First-principles data

[rev-vdW-DF2] solid La(C9H15O2)3(phen) (C9H15O2 has SMILES CC(C)C(=O)C=C([O-])C(C)C), molecular crystal, space group P21/c, Z = 4 in the primitive cell, hypothetical structure based on the Dy analogue: La-O bond length (avg.) = 2.453 angstrom, La-N bond length (avg.) = 2.728 angstrom, shortest intermolecular d(H···H) = 2.13 angstrom, shortest intermolecular d(C···C) = 3.27 angstrom, shortest intermolecular carbon–hydrogen contact distance = 2.73 angstrom